First-principles data

[r²SCAN+rVV10] free-standing (112) slab of tetragonal (P42/nmc) Hf₀.₅Zr₀.₅O₂ with 8 cation layers, 1 O replaced (2 Cl for each) per 37 Å² surface cell per side, layer-by-layer Hf/Zr ordering, indices of the 3.6 × 3.6 × 5.2 Å bulk cell (remark: not checked against measurements; it may have no barrier to the lower form; only metastable): distance between cation planes 1 and 2, counting from the side with the higher vacuum potential = 1.610 Å, distance between cation planes 2 and 3, counting from the side with the higher vacuum potential = 1.973 Å, distance between cation planes 3 and 4, counting from the side with the higher vacuum potential = 1.761 Å, distance between cation planes 4 and 5, counting from the side with the higher vacuum potential = 1.876 Å, distance between cation planes 5 and 6, counting from the side with the higher vacuum potential = 1.764 Å, distance between cation planes 6 and 7, counting from the side with the higher vacuum potential = 1.927 Å